DFT results

r2SCAN+D4 predicts that GaAl7C32N16H32Br24 (C2) has a volume of 15.4 Å3/atom.